First-principles data

[r²SCAN] CaF2 in #225, Na–F defect pair (Na_Ca–F_i), charge 0, Cs symmetry, atom: the defect's F, with 2 F, 1 Na and 1 Ca as neighbours (remark: the structure may be metastable in r2SCAN; the structure changed as it relaxed): maximum eigenvalue of the atom's 3×3 on-site Hessian block (all other atoms frozen) = 14.5 eV/Å², on-site force constant along the intermediate principal axis (all other atoms fixed) = 11.4 eV/Å², minimum principal value of the onsite force-constant tensor Φ_ii (all other atoms clamped) = 3.48 eV/Å²
[r²SCAN] θ-Al2O3 in #12, Ga–Si defect pair (Ga_Al–Si_Al), charge -1, C1 symmetry, atom: the defect's Si, with 4 O and 1 Ga as neighbours: maximum eigenvalue of the atom's 3×3 on-site Hessian block (all other atoms frozen) = 38.5 eV/Å², on-site force constant along the intermediate principal axis (all other atoms fixed) = 25.1 eV/Å², minimum principal value of the onsite force-constant tensor Φ_ii (all other atoms clamped) = 22.5 eV/Å²
[r²SCAN] diamond-cubic Ge in #227, Al–N defect pair (Al_Ge–N_Ge), at the measured lattice, charge 0, C3v symmetry, atom: the defect's Al, with 1 N and 3 Ge as neighbours: maximum eigenvalue of the atom's 3×3 on-site Hessian block (all other atoms frozen) = 10.3 eV/Å², on-site force constant along the intermediate principal axis (all other atoms fixed) = 9.22 eV/Å², minimum principal value of the onsite force-constant tensor Φ_ii (all other atoms clamped) = 9.21 eV/Å²
[r²SCAN] monoclinic ZrO2 in P21/c, N on O's site next to Sr on Zr's site, charge +3, at a 3-fold site of O, C1 symmetry, atom: the defect's N, with 2 O, 2 Zr and 1 Sr as neighbours: maximum eigenvalue of the atom's 3×3 on-site Hessian block (all other atoms frozen) = 53.3 eV/Å², on-site force constant along the intermediate principal axis (all other atoms fixed) = 45.7 eV/Å², minimum principal value of the onsite force-constant tensor Φ_ii (all other atoms clamped) = 9.53 eV/Å²